First-principles data

monoclinic ZrO2, iron-for-zirconium substitution (Fe_Zr), spin magnetic moments of 5 and 4 μB in charge states -1 and -2, respectively by DFT-HSE06 (remark: the host also self-traps holes; such energies were too low in their lab check) -> vertical emission energy if radiative (hole capture at charge -2) 2.50 eV, vertical photoionization energy (hole release from charge -1) 4.37 eV
EtSH adsorbed on bare WC(0001), ending in W, coverage 1.14 per nm², reacted: split into C2H5S (on W) and H (on W), 1 S-H bond opened by rev-vdW-DF2 (remark: the same calculation in r2SCAN+rVV10 missed its lab check; other products may be lower) -> reactive adsorption energy from the gas (negative if exothermic) -3.61 eV
a single S adatom on bare NiAl(110) by r²SCAN+rVV10 -> distance to the nearest Ni atom (at its lowest site) 2.24 Å, height above the clean surface's outermost atom (at its lowest site) 1.40 Å, Bader charge (at its lowest site) -1.16 e, magnitude of its Hirshfeld spin moment (at its lowest site) 0.00 μB
Ni impurity at the Σ9 (114)[1-10] symmetric tilt grain boundary in face-centered cubic Rh, lowest-energy site, one solute atom per 1.23 nm² by DFT-r2SCAN -> shortest Ni-Rh distance from the solute 2.52 Å, Bader charge of the Ni solute 0.23 e, Hirshfeld magnetic moment of the Ni solute 0.68 μB, Voronoi volume of the Ni solute 13.2 Å³
α-Al2O3(0001) (hydroxylated, 15.3 μ-OH/nm²), ordered monolayer of the silanetriol C11H27NO3Si (O-H* + R-Si(OH)3 → O-Si(OH)2R* + H2O, R = 11-aminoundecyl), packing density 5.11 molecules/nm², 1 per supercell by r²SCAN+rVV10 on rev-vdW-DF2 geometries (remark: this kind of calculation missed its lab check; such changes were mostly too negative; the silanes aren't cross-linked) -> change in work function on coating (the step in the vacuum level, with no band bending) 0.80 eV
glassy In2O3, O atom (bonded to 4 In at 2.06 to 2.31 Å), quenched structure 6, no defects by DFT-r2SCAN (remark: such values missed their lab check; a learned potential made the glass) -> quadrupole coupling C_Q of ¹⁷O 3.41 MHz, field-gradient asymmetry η 0.10
0.5 ML O(3-fold hollow)/W(110)-(2×1), N atom (in C2H6N; bonded to 2 C, and to 2 W of the surface) of the adsorbed product of the step SiMe3(NMe2) → SiMe3* + NMe2*, adsorption density 0.88 nm⁻² by RPBE ΔSCF on r²SCAN+rVV10 geometries (remark: not checked against measurements; the product may have lower forms) -> core-level N 1s binding-energy shift (relative to N bonded to 2 C and Si in gaseous SiMe3(NMe2), after adding the adsorbate-free surface's work function) -0.28 eV
reaction Si2H6* → 2 SiH3* on Ni/Si-terminated NiSi(111) precovered with 1.9 Me-amd per nm², 1.54 nm² cell, Me-amd: N,N'-dimethylacetamidinate by RPBE//rev-vdW-DF2 (remark: not checked against measurements; an adsorbed state may be short-lived; the layer rearranges into a higher form than its reference, and a lower one may exist; the search may have missed a lower arrangement of the layer) -> reaction energy (each species adsorbed separately) -2.58 eV
initially clean Co(0001) after adsorption of 19.0 Cl atoms per nm², removal of one surface atom as CoCl3(g), surface area of 0.63 nm² per cell by rev-vdW-DF2//r²SCAN+rVV10 (remark: not checked against measurements; a lower structure may exist; a rebuilt layer, which a real surface needn't reach; an upper bound; its electronic state is in doubt) -> removal energy (at the easiest site found, with any ligands taken from the surface) 2.23 eV
aniline adsorbed on β-Si3N4(0001) with 6.0 Si-H and 6.0 NH per nm², undissociated, 0.67 molecules/nm² by r²SCAN+rVV10 -> net Bader charge on the adsorbate 0.04 e, vacuum level shift on adsorption -0.25 eV
Cu(P(CH3)3)Cp adsorbed on Al/Cu-terminated η2-CuAl(001) (axes b < c < a) by rev-vdW-DF2 -> Cu-C bond length within the adsorbate 2.27 Å
α-cristobalite SiO2 cut along the (101) plane and hydroxylated to 4.9 Q³ Si–OH groups per nm², etch step (*O)3SiF + H2O(g) → (*O)2SiF(OH) + *OH (H2O breaking the Si-O back bond; biaxially strained by -4%), simulation cell of 1.50 nm² by HSE06-D3(BJ)//r²SCAN+rVV10 with a ωB97M-V cluster correction (remark: not checked against measurements) -> adsorption energy before reaction (negative if bound) -0.66 eV, reaction energy (from the separated reactants to the product) -0.27 eV